DFT results

Sb in place of one Al atom 4.3 Å below the Al/Rh-terminated RhAl(110) surface by rev-vdW-DF2 (remark: this method missed its lab check on pure metals) => energy change on replacing one aluminum atom with antimony drawn from gaseous SbH3 less 3/2 H2, the removed atom going to solid aluminum 1.34 eV
Cl in place of one Si atom 1.9 Å below the Co/Si-terminated CoSi2(110) surface by BEEF-vdW on rescaled rev-vdW-DF2 geometries (remark: the same calculation in rev-vdW-DF2 missed its lab check on pure metals) => Cl_Si defect formation energy with chemical potentials fixed by gas-phase HCl minus ½ H2 for Cl and the elemental solid for Si 3.63 eV, ΔE_seg (this site minus the equivalent site at 3.8 Å depth) 0.30 eV
C in place of one Ni atom 0.1 Å below the Ni/Si-terminated NiSi(010) surface, axes b < a < c, C relaxes off the site by BEEF-vdW on rescaled rev-vdW-DF2 geometries (remark: the same calculation in rev-vdW-DF2 missed its lab check on pure metals; a host atom moved far off its site) => energy of substituting carbon from gaseous CH4 less 2 H2 for nickel, with the removed atom going to ferromagnetic solid nickel 2.73 eV, ΔE_seg (this site minus the equivalent site at 5.0 Å depth) -1.83 eV
one Zn atom in Mo(110) (substitutional site, top surface layer) by BEEF-vdW on rescaled rev-vdW-DF2 geometries (remark: the same calculation in rev-vdW-DF2 missed its lab check on pure metals) => substitutional energy of Zn at the Mo site (μ_Zn and μ_Mo from the pure solids) -0.57 eV, ΔE_seg (this site minus the equivalent site at 4.4 Å depth) -1.10 eV
one Si atom in Ru(10-11) (substitutional site, top surface layer) by BEEF-vdW on rescaled rev-vdW-DF2 geometries (remark: the same calculation in rev-vdW-DF2 missed its lab check on pure metals) => substitutional energy of Si at the Ru site (μ_Si and μ_Ru from the pure solids) -1.70 eV, ΔE_seg (this site minus the equivalent site at 4.4 Å depth) -1.27 eV
one Ta atom in Ti(0001) (substitutional site, top surface layer) by r²SCAN+rVV10 on rescaled rev-vdW-DF2 geometries (remark: the same calculation in rev-vdW-DF2 missed its lab check on pure metals; magnetic, but relaxed without spin) => substitutional energy of Ta at the Ti site (μ_Ta and μ_Ti from the pure solids) 0.41 eV
Zn_Ta in a-Ta50Si20N30, average over sites by RPBE on r²SCAN geometries (remark: not checked against measurements; a learned potential made the glass) => substitution energy relative to bulk Zn and bulk Ta 1.47 eV
one As atom in Ir(100) (substitutional site, top surface layer), As displaced from the lattice site after relaxation by rev-vdW-DF2 (remark: this method missed its lab check on pure metals; the real surface reconstructs, unlike this one) => energy change on replacing one iridium atom with arsenic drawn from gaseous AsH3 less 3/2 H2, the removed atom going to solid iridium -2.33 eV, ΔE_seg (this site minus the equivalent site at 3.8 Å depth) -3.08 eV
I in place of one Ti atom in the top plane of the Si/Ti-terminated C54-TiSi2(131) surface, axis convention a < b < c, I relaxes away from the substitutional site by r²SCAN+rVV10 on rescaled rev-vdW-DF2 geometries (remark: the same calculation in rev-vdW-DF2 missed its lab check on pure metals; metastable, as the impurity lies lower away from the site) => I_Ti defect formation energy with chemical potentials fixed by gas-phase HI minus ½ H2 for I and the elemental solid for Ti 0.30 eV
one Si atom in Nb(110) (substitutional site, top surface layer) by r²SCAN+rVV10 on rescaled rev-vdW-DF2 geometries (remark: the same calculation in rev-vdW-DF2 missed its lab check on pure metals) => substitutional energy of Si at the Nb site (μ_Si and μ_Nb from the pure solids) -1.51 eV, ΔE_seg (this site minus the equivalent site at 4.6 Å depth) -0.26 eV
N in place of one Al atom 4.2 Å below the Al/Ni-terminated NiAl(110) surface, N relaxes off the site by rev-vdW-DF2 (remark: this method missed its lab check on pure metals) => energy change on replacing one aluminum atom with nitrogen drawn from gaseous NH3 less 3/2 H2, the removed atom going to solid aluminum 4.18 eV
Ag_Co defect 4.3 Å beneath the Co/Si-terminated (100) surface of CoSi by r²SCAN+rVV10 on rescaled rev-vdW-DF2 geometries (remark: the same calculation in rev-vdW-DF2 missed its lab check on pure metals; the slab may have a lower magnetic state; the clean slab may be magnetic) => Ag_Co defect formation energy (μ_Ag from solid Ag, μ_Co from ferromagnetic bulk Co) 3.02 eV
one N atom replacing one Al atom 5.8 Å under the Al-terminated (100) face of RuAl, N displaced from the lattice site after relaxation by RPBE on rescaled rev-vdW-DF2 geometries (remark: the same calculation in rev-vdW-DF2 missed its lab check on pure metals) => energy change on replacing one aluminum atom with nitrogen drawn from gaseous NH3 less 3/2 H2, the removed atom going to solid aluminum 4.95 eV
F in place of one Si atom in the top plane of the Si-terminated hexagonal MoSi2(10-11) surface, F displaced from the lattice site after relaxation by rev-vdW-DF2 (remark: this method missed its lab check on pure metals; metastable, as the impurity lies lower away from the site) => F_Si defect formation energy with chemical potentials fixed by gas-phase HF minus ½ H2 for F and the elemental solid for Si 0.39 eV, ΔE_seg (this site minus the equivalent site at 4.5 Å depth) -2.82 eV
Ti in place of one N atom in the top plane of the N-terminated ε-TaN(10-11) surface, Ti displaced from the lattice site after relaxation by RPBE on rescaled rev-vdW-DF2 geometries (remark: the same calculation in rev-vdW-DF2 missed its lab check on pure metals; magnetic, but relaxed without spin) => substitution energy (Ti taken from solid Ti, N returned to gaseous NH3 minus 3/2 H2) 2.36 eV
Ru in place of one Si atom 1.9 Å below the Si-terminated TaSi2(10-12) surface by BEEF-vdW on rescaled rev-vdW-DF2 geometries (remark: the same calculation in rev-vdW-DF2 missed its lab check on pure metals) => substitutional energy of Ru at the Si site (μ_Ru and μ_Si from the pure solids) 1.11 eV, ΔE_seg (this site minus the equivalent site at 4.2 Å depth) -0.52 eV